crystal; symmetry; system; functional; remark; result
dimerized Ge(100)-(2×1) slab with one Ge–SH and one Ge–H bond per dimer (all Ge–SH on the same side of the row); -; "band of the rock of CH3 bonded to N (mixed with the antisymmetric N-C stretch of CH3 bonded to N; the 3rd highest in wavenumber of 3 such; 6 modes per cell) at the reacting site after the step S-H* + Hf(NMe2)4 → S-Hf(NMe2)3* + HNMe2, simulation cell of 1.3 nm²"; r2SCAN+rVV10; the product may have lower forms; "intensity-weighted average harmonic wavenumber 1084 cm⁻¹; harmonic wavenumber with deuterium substituted for hydrogen 833 cm⁻¹"
ZnO; -; complex formed by Na substituting for Zn and N substituting for O, charge +2, C1 symmetry, local vibrational mode: the highest of 2, mainly a stretch of O-N; HSE06 at r2SCAN's lattice; its lab check passed, but had no case like this; ω_harm 1564 cm⁻¹
cubic Y2O3; Ia-3; N on O's site, charge +4, C1 symmetry, local vibrational mode: the highest of 3; PBEsol at r2SCAN's lattice; its lab check passed, but had no case like this; ω_harm 1063 cm⁻¹
(001) face of silicon (2×1 structure, rest of the surface covered with H); -; band of the symmetric Ge-H stretch of GeH3 bonded to Ge (one mode per cell) at the reacting site after the step Ge2H6(g) → Ge2H5* + H* (at the two atoms of one dimer (bare Si and bare Ge)), simulation cell of 2.4 nm²; r2SCAN+rVV10; the product may have lower forms; "harmonic vibrational wavenumber ν̃ 2122 cm⁻¹; anharmonic wavenumber estimated from a Morse potential 2044 cm⁻¹; harmonic wavenumber with deuterium substituted for hydrogen 1504 cm⁻¹"